Crystal	Space group	System	Method	Remark	Result
La4SnBi2	I-42d	(001) surface, ending in 2 La over Sn and, on the other side, ending in 2 Bi over 2 La	r²SCAN+rVV10	-	average surface energy of the two slab faces 0.99 J/m²; mean tensile surface stress averaged over in-plane directions 0.5 N/m
Sc0.25In0.75NbO4	P2/c	random alloy	r²SCAN	-	average Sc–O nearest-neighbor distance 2.13 Å; average In–O nearest-neighbor distance 2.17 Å
ZrHfO$_4$	Cmmm	electron trapped by its own lattice distortion	r²SCAN	-	self-trapping energy E$_{ST}$ 0.37 eV; level position below the CBM 1.27 eV; lattice distortion energy 0.90 eV; hopping activation energy E$_a$ 0.03 eV
TiTlLi$_3$S$_4$	P$\bar{4}$3m	Nb substituting for Ti	r²SCAN+rVV10 with HSE06 band edges	-	zero-phonon transition energy for hole capture by the q = 0 defect 2.62 eV; Franck–Condon relaxation energy on hole trapping by the 0 charge state 0.38 eV; mean phonon energy ħω for hole capture at q = 0 51 meV; lower limit of the Huang-Rhys parameter for hole capture at q = 0 7.5; classical barrier height E$_b$ for nonradiative h⁺ capture at q = 0 3.27 eV; PL peak position for radiative hole capture by the 0 charge state 2.23 eV
In$_4$SbAs$_3$	P$\bar{4}$3m	(100) facet, outermost layer half a layer of As, subsurface 2 In	r²SCAN+rVV10	-	outward shift δz of outer As atoms with respect to mid-slab 0.02 Å
Sc$_3$AsTe$_3$	P6$_3$/m	(30$\bar{3}$1) facet, outermost layer half a layer of Te, subsurface half a layer of Te and ScAs	r²SCAN+rVV10	-	mean of the two principal surface stresses (tension positive) 0.4 N/m
Hg$_2$AsO$_4$F	C2/c	As vacancy	r²SCAN with HSE06 band edges	further charges may be stable	(3+/2+) level relative to the valence band maximum 0.29 eV; (3+/2+) level's depth below the conduction band minimum 1.91 eV; (2+/0) level relative to the valence band maximum 1.54 eV; (2+/0) level's depth below the conduction band minimum 0.66 eV; (0/−) level relative to the valence band maximum 1.82 eV; (0/−) level's depth below the conduction band minimum 0.39 eV
Fe$_8$Ba$_6$S$_{15}$	I4/m	(110) facet, outermost layer half a layer of Ba$_2$S, subsurface S, from the bulk band edges	r²SCAN	-	electron affinity 3.09 eV
ScSrSi$_4$N$_7$	P6$_3$mc	(10$\bar{1}$0) facet, outermost layer N, subsurface SrSi (out of SrScSi), 2 N, Sc (out of SrScSi), 2 Si, 2 N and Si$_2$N$_3$	r²SCAN	-	E$_{CBM}$ − E$_{SS}$ (lowest unoccupied surface state) 0.70 eV; mean of the two principal surface stresses (tension positive) -0.4 N/m
CaBa$_3$Si$_2$	Ibam	antisite Ca on the Ba sublattice, site 4a at 0 0 0.25, in the growth that favours it most	r²SCAN with HSE06 band edges	-	E$_{form}$ (E$_F$ at midgap) -0.06 eV
α-quartz GeO$_2$	-	P substituting for Ge adjacent to the O vacancy	PBE0	P_Ge–v_O(+3) has rearranged away from the named sites; P_Ge–v_O(+3) may not be converged	(3+/+) level relative to the valence band maximum 2.94 eV
PdYSi	Pmmn	(001) facet, outermost layer Pd, subsurface Si	r²SCAN	-	γ$_{surf}$ 1.65 J/m²
Ga$_5$As$_3$Se$_3$	Pmm2	F substituting for Se, site 1b at 0 0.5 0.76, in the growth that favours it most	r²SCAN+rVV10 with HSE06 band edges	-	E$_{form}$ (E$_F$ at midgap) 0.91 eV
InAuS	P2$_1$/c	Cr substituting for In, in the growth that favours it most	r²SCAN with HSE06 band edges	further charges may be stable	defect formation energy ΔH$_D$,q (q = +1, E$_F$ = E$_V$) 1.93 eV; defect formation energy ΔH$_D$,q (q = 0, E$_F$ = E$_V$) 2.18 eV; defect formation energy ΔH$_D$,q (q = -1, E$_F$ = E$_V$) 3.13 eV; defect formation energy ΔH$_D$,q (q = -2, E$_F$ = E$_V$) 4.72 eV; defect formation energy ΔH$_D$,q (q = -3, E$_F$ = E$_V$) 6.67 eV
SbAsTeSe$_2$	R3m	antisite Te on the Se sublattice, site 3a at 0 0 0.39, in the growth that favours it most	r²SCAN+rVV10 with HSE06 band edges	-	E$_{form}$ (E$_F$ at midgap) 0.04 eV
Ru$_2$CaGeC	Cmcm	(001) facet, outermost layer half a layer of CaGe, subsurface Ru	r²SCAN	-	mean of the two principal surface stresses (tension positive) 1.6 N/m
BAs	-	Zn migration by the vacancy mechanism, zinc-blende, on B's site, paired with a vacancy of B, charge -4	r²SCAN	The guest and the vacancy have formal charges of one sign, so they may repel, and be kept together only by the definition; In r2SCAN a form with the empty site further from the guest, or the host further rearranged, lies up to 0.2 eV below the lowest compact form; The r2SCAN search in 216 sites also met a path whose top is at only about 3.1 eV; this method missed its lab check	migration energy barrier for 3D percolation 3.75 eV
InAgGeTe$_4$	I$\bar{4}$	Cr substituting for In	HSE06	-	(0/−) level relative to the valence band maximum 0.43 eV; (0/−) level's depth below the conduction band minimum 0.92 eV
Heusler Co2FeGe	Fm-3m	(110) surface, ending in Co2FeGe over Co2FeGe	r²SCAN	-	mean of the two principal surface stresses (tension positive) 3.6 N/m
MgNi2O4	I41/a	(001) surface, ending in 2 O over 2 Ni, from the bulk band edges	HSE06	-	ionization potential (IP) 7.20 eV
Gd2PbAt2	P-3m1	-	r²SCAN+rVV10	-	distance to the convex hull 0.0 meV per atom; mass density 8.26 g/cm3; formation enthalpy with spin-orbit coupling -1.009 eV per atom
MgCuBiS$_3$	P2$_1$/m	(001) facet, outermost layer S, subsurface S and Mg, from the bulk band edges	HSE06	-	ionization potential (IP) 5.71 eV
alpha-Al2O3	R-3c	Hf on Al's site next to Si on Al's site	PBE0	-	(2+/0) level relative to the valence band maximum 5.85 eV; (0/2−) level relative to the valence band maximum 7.76 eV
RbVO(PO4)	P212121	(010) surface, ending in O over P, 2 O and O	r²SCAN+U	-	outward shift δz of outer O atoms with respect to mid-slab 0.07 Å